Calculated properties

r²SCAN gives Y4SiSe2S (P2/m, no. 10) a plasma frequency ωp of 4.01 eV, a Fermi velocity vF (rms) of 6.69 ×10⁵ m/s, a product of electrical resistivity ρ and carrier mean free path λ of 21.4 ×10⁻¹⁶ Ω m², a min. plasma freq. of 3.57 eV, a plasma frequency along the direction where it is highest of 4.44 eV and a ρλ along the most favorable axis of 18.2 ×10⁻¹⁶ Ω m².